Calculated properties

With r²SCAN, we obtain for Sr3Al2VO9 (space group P-3m1) a states at the Fermi level per eV per atom of its element (Sr 4d) of 0.025, a states at the Fermi level per eV per atom of its element (Al 3p) of 0.004, a states at the Fermi level per eV per atom of its element (V 3d) of 0.009 and a states at the Fermi level per eV per atom of its element (O 2p) of 0.35.
With r²SCAN, we obtain for ErCo3Si2 (space group Imma) a states at the Fermi level per eV per atom of its element (Er 5d) of 0.18, a states at the Fermi level per eV per atom of its element (Co 3d) of 0.35 and a states at the Fermi level per eV per atom of its element (Si 3p) of 0.11.